{"compound": "OH-terminated 4H-SiC(0001) (one OH per surface Si atom)", "system": "band of the bend of OH bonded to Si (mixed with the Si-O stretch of OH bonded to Si; the 4th highest in wavenumber of 4 such; one mode per cell) at the reacting site after the step O-H* + Hf(NMe2)4 → O-Hf(NMe2)3* + HNMe2, 1.0 nm² cell", "method": "rev-vdW-DF2", "remark": "an idealized termination; the product may have lower forms", "harmonic wavenumber [cm-1]": 904}